Computed values

Calculations on Co15Sc17 (Fm-3m, no. 225) with DFT-r2SCAN yield a magnetic moment per atom of 0.09 μB per atom. With r2SCAN+rVV10, we obtain for Be2CuP2N5 (Cmc21, no. 36) a calculated lowest direct bandgap of 3.52 eV. With DFT-r2SCAN, we obtain for Ti5ZrN5 (P1, no. 1) a cell volume per atom of 10.8 Å3/atom. Calculations on AlGa2Co6Ta3 (Immm, no. 71) with DFT-r2SCAN yield an rms Fermi velocity of 4.98 10⁵ m/s, an a-axis plasma frequency of 3.09 eV, a plasma frequency along the b axis of 2.93 eV and a c-axis plasma frequency of 3.15 eV. With evGW0 from r2SCAN, we obtain for CaMg2As2 (P-3m1) a smallest direct gap from eigenvalue self-consistent GW0 of 2.97 eV. With DD-RSH-CAM, as a correction to r2SCAN+rVV10, we obtain for Mg8SbP3N12(010) surface (Cm, no. 8) (atoms: as cut) an E_vac − E_VBM (DD-RSH-CAM) of 4.41 eV and a DD-RSH-CAM electron affinity of -0.41 eV. Calculations on Sc3Ti4WN8 (Cm) with DFT-r2SCAN yield a cell volume per atom of 10.2 Å3/atom. Calculations on Ru2BiO6 (P-31m, no. 162) with DFT-r2SCAN yield a formation energy from the elements of -1.17 eV per atom. With DFT-r2SCAN, we obtain for Ga3PtNi2(210) surface (P212121, no. 19) (non-spin-polarized) an E_vac − EF of 4.75 eV. Calculations on the (023) surface of KCuTiSe2S (Cmcm) with DFT-r2SCAN (remark: perhaps lowered by a distortion) yield a surface energy γ of 0.35 J/m². Calculations on Ga4Cu3Se8 (I-4m2, no. 119) with r2SCAN+rVV10 yield a G of 26 GPa and a Young modulus of 68 GPa. With DFT-r2SCAN, we obtain for Li2Pt2Ti2O9 (P-3c1) a cell volume per atom of 10.4 Å3/atom. With DFT-r2SCAN, we obtain for RuTiCuO6 (P42nm, no. 102) a G of 64 GPa and a Young modulus of 173 GPa. With DFT-r2SCAN, we obtain for AlZnAsS (Pca21, no. 29) a G of 39 GPa and a Young modulus of 100 GPa. With a fit to the RPA's screening (on r2SCAN's bands), we obtain for BeMgS2 (I-42d, no. 122) a screening wavenumber of 1.26 Å⁻¹. With DFT-r2SCAN, we obtain for MnIrSi2 (Fm-3m) a G of 111 GPa and a Young modulus of 292 GPa. With DFT-r2SCAN, we obtain for a dilute Zr solute in B2 RuTi a solution energy of Zr of -1.05 eV, a Zr solution enthalpy at saturation of 0.39 eV, a lattice volume change per dissolved zirconium atom of 6.0 Å3 and a binding energy between a vacancy and a solute Zr atom of 0.18 eV. Calculations on AlCa3NaAs2Se2(113) surface (P2/m, no. 10) with r2SCAN+rVV10 yield a surface energy γ of 0.60 J/m². With DD-r2SCANH with spin-orbit coupling, we obtain for NbTlO3 (P21/c, no. 14) an excess of the smallest direct bandgap over the fundamental bandgap at the DD-r2SCANH level of 0.08 eV. With a hydrogen-like model (on r2SCAN's band mass), we obtain for the Si_Al defect in AlInCdGeP4 (I-4, no. 82) (remark: a hydrogen-like estimate) a depth of the impurity donor level below the bottom of the conduction band of 0.02 eV and a trap depth of the deepest defect level, relative to the nearest band edge of 0.02 eV. Calculations on LiMnPO4 (Cmcm) with DFT-r2SCAN yield a magnetic moment per atom of 0.00 μB per atom. Calculations on W2Sc3Si4 (P41212, no. 92) with DFT-r2SCAN yield a cell volume per atom of 16.2 Å3/atom. With r2SCAN+rVV10, we obtain for CsAsS6 (Pmn21) (face: (1 1 3)) a degree of flatness of the equilibrium particle shape of 1.01 and an area fraction of {113} facets in the Wulff shape of 0.0 %. With DFT-r2SCAN, we obtain for CrAlBeO4(111) surface (P4122, no. 91) a surface energy γ of 2.06 J/m².